Computed values

compound & case & theory & remark & result \\
\hline
hydroxylated m-HfO2(001) slab with 7.6 bridge-bonded OH per nm² of surface & N atom (in C11H24HfN3; bonded to H, 2 C and Hf; donating an H bond to O) of reacted HfCp(NMe2)3 (turned into C11H24HfN3 (with H from the slab, on Hf and O)), coverage 0.95 per nm² & r2SCAN ΔSCF on r2SCAN+rVV10 geometries & not checked against measurements; other products may be lower & core-level N 1s binding-energy shift (relative to N bonded to 2 C and Hf in gaseous HfCp(NMe2)3, a mean over 3 such atoms) 2.06 eV; initial-state part of the N 1s shift (relative to N bonded to 2 C and Hf in gaseous HfCp(NMe2)3, a mean over 3 such atoms) 2.69 eV; final-state (screening) part of the N 1s shift (relative to N bonded to 2 C and Hf in gaseous HfCp(NMe2)3, a mean over 3 such atoms) -0.63 eV \\
wurtzite aluminum nitride & Hf–B complex (Hf_Al–B_Al), charge +1, atom: N with 1 B at 1.69 Å, 2 Al at 1.94 to 1.95 Å and 1 Hf at 2.05 Å, 1.7 Å from the defect & HSE06 ΔSCF on r2SCAN geometries & such values missed their lab check & core-level N 1s binding-energy shift (relative to the perfect crystal) 0.75 eV \\
bare (0001) surface of α-Al2O3 & N atom (in C6H18N3Zr; bonded to 2 C and Zr, and to Al of the surface; one of 2 alike) of reacted ZrCp(NMe2)3 (split into C6H18N3Zr (on Al and O) and C5H5 (on Al)), coverage 0.73 per nm² & r2SCAN ΔSCF on r2SCAN+rVV10 geometries & not checked against measurements; other products may be lower & core-level N 1s binding-energy shift (relative to N bonded to 2 C and Zr in gaseous ZrCp(NMe2)3, a mean over 3 such atoms) 0.93 eV; initial-state part of the N 1s shift (relative to N bonded to 2 C and Zr in gaseous ZrCp(NMe2)3, a mean over 3 such atoms) 1.42 eV; final-state (screening) part of the N 1s shift (relative to N bonded to 2 C and Zr in gaseous ZrCp(NMe2)3, a mean over 3 such atoms) -0.49 eV \\